Calculated properties

formula; symmetry; case; method; remark; result
an isolated pair of neutral P and Rh atoms; -; lowest electronic state found, relative to the separate atoms; scalar-relativistic CCSD(T); not checked against measurements; "interaction potential at an internuclear distance of 1.1 Å 58.79 eV; interaction potential at an internuclear distance of 1.2 Å 34.76 eV; interaction potential at an internuclear distance of 1.3 Å 19.61 eV; interaction potential at an internuclear distance of 1.4 Å 10.13 eV; interaction potential at an internuclear distance of 1.5 Å 4.226 eV; interaction potential at an internuclear distance of 1.6 Å 0.597 eV"
bare W(110); -; "reaction nPrCOOH → C4H7O* + O* + H* (in which further bonds part too; nPrCOOH = butanoic acid), 1.13 nm² cell"; r2SCAN+rVV10; this method missed its lab check on barriers; transition-state energy relative to the separated reactants -1.65 eV
Ir(111), with a quarter layer of O in fcc hollows (2×2); -; "C atom (in CO; bonded to O, and to Ir of the surface) of reacted COS (split into CO (on Ir) and S (on Ir)), coverage 0.98 per nm²"; RPBE ΔSCF on r2SCAN+rVV10 geometries; "not checked against measurements; other products may be lower"; ΔBE(C 1s) vs. C bonded to O and S in COS(g), bare-surface work function added -3.64 eV
hydroxylated m-ZrO2(-111) surface (4.5 bridging OH/nm²); -; reaction O-H* + Hf(MeCp)2Me(OMe) → O-Hf(MeCp)2(OMe)* + CH4 (Hf(MeCp)2Me(OMe) = methoxo(methyl)bis(methylcyclopentadienyl)hafnium), cell footprint 1.33 nm², gas pressure set to 10 Pa; transition-state theory on optB88-vdW//r2SCAN+rVV10; "r2SCAN+rVV10 missed its lab check on sticking probabilities; includes a rearrangement of the surface; other bonds change too; with estimated vibrations"; log10 k_fwd (k_fwd in s⁻¹, adsorbed reactant) at 250 °C 8.3
N on O's site in amorphous Ga-Zn oxide (Ga:Zn = 5:1); -; at an O site originally bonded to Ga at 1.85 Å, Ga at 1.85 Å, Ga at 1.89 Å; r²SCAN; "a learned potential made the glass; not checked against measurements, and a related check on crystals missed; one site in one model"; "ΔE for filling V_O with ½N2 (q = 0 → -1, EF = E_CBM, negative if favorable) -0.79 eV; ΔE for filling V_O with ½N2 (q = +2 → -1, EF = E_CBM, negative if favorable) -0.65 eV"
amorphous InGaZnO_x (In/Ga/Zn molar ratio 4/2/3); -; "O atom (of a hydroxyl; neighbours Ga at 1.89 Å (which has 5 O), Zn at 1.93 Å (4 O); H at 0.995 Å; 0.99 Å from the defect) at interstitial H (charge +1; as a hydroxyl; nearest metals Ga at 2.3 Å, Zn at 2.4 Å, Ga at 2.8 Å, In at 3.1 Å and Zn at 3.2 Å)"; HSE06 on r2SCAN geometries; "such values missed their lab check; a learned potential made the glass; the sign means little, as η is near 1"; "¹⁷O C_Q -5.07 MHz; quadrupole asymmetry parameter η 0.91"
H-covered 4H-SiC(0001); -; neutral N atom on C's site, 0.98 nm² cell; r2SCAN+rVV10; this method missed its lab check; "E_seg(6→2), negative = favourable -0.08 eV; segregation energy from the sixth to the fourth atomic layer, negative if favourable 0.08 eV"
the gas-phase dissociative ionization e⁻ + SeO2Cl → SeOCl + O⁺ + 2 e⁻; -; -; r2SCAN-D4//ωB97X-D3(BJ); not checked against measurements; thermochemical threshold at 0 K 16.33 eV
amorphous InGaZnO_x (In/Ga/Zn molar ratio 2/1/3); -; "O atom (bonded to 1 In and 3 Zn; 3.30 Å from the defect) at an O vacancy holding two H (charge 0; as two H on metals; the missing O was bonded to 1 In and 2 Zn; nearest metals Zn at 2.2 Å, In at 2.2 Å, Zn at 2.4 Å, In at 2.9 Å and Zn at 3.2 Å)"; r²SCAN; "not checked against measurements; a learned potential made the glass; with the core hole its sign may differ"; "O 1s binding energy shift without final-state effects, relative to the O average in the defect-free film -0.49 eV; O 1s binding energy shift in the initial-state approximation, relative to the same atom without the defect 0.28 eV"
α-quartz SiO2; P3221; Al on Si's site next to interstitial Cu, charge +1, spin 1/2, about C1 symmetry, nucleus: O with 1 Si at 1.64 Å, 1 Al at 1.81 Å and 1 Cu at 1.86 Å, 1.86 Å from the atom with the most spin; r2SCAN on HSE06 geometries; -; "eQV_zz/h at the ¹⁷O nucleus 4.80 MHz; local spin population from Voronoi analysis 0.095 electrons"
F at the W/TiN coincidence phase boundary, (110) plane of W against the N-terminated (111) plane of TiN; -; area per solute 0.99 nm², supercell with 14:13 surface cells, rotation angle 0.8°, in-plane strains in TiN of 0.8% and -2.2%; r²SCAN; "not checked against measurements; an idealized interface, with no sites tried inside the TiN"; E_seg,min (from a bulk W substitutional site, negative if bound) -3.81 eV
w-aluminum nitride; -; Zr-for-Al substitution, [defect] = 1×10²⁰ cm⁻³, q = +1, ignoring scattering from mobile carriers; r2SCAN + T-matrix and Boltzmann transport; "this method missed its lab check on dopants that give free carriers; the defect's scattering is probably a little low"; "mean defect scattering rate of 2 THz phonons 1.7 ns⁻¹; mean defect scattering rate of 3 THz phonons 20 ns⁻¹; mean defect scattering rate of 4 THz phonons 230 ns⁻¹; mean defect scattering rate of 6 THz phonons 140 ns⁻¹; mean defect scattering rate of 8 THz phonons 82 ns⁻¹; mean defect scattering rate of 12 THz phonons 63 ns⁻¹"